Task: estimate the B3LYP-D4/C-PCM with 12 explicit outer waters result for the [Co(C3H3O4)(H2O)5]²⁺ complex in water (octahedral, singlet, ligand bound by 1 carboxyl O, protonated at carboxyl O; ligand, in any protonation state: malonate) (remark: a structure keeps a stray imaginary mode).
Answer: mean Co–O_carboxyl distance 1.906 Å, mean Co–O(water) bond distance 1.920 Å, number of hydrogen bonds donated to outer-sphere water molecules 9 and number of hydrogen bonds donated to the solute by outer-shell water molecules 2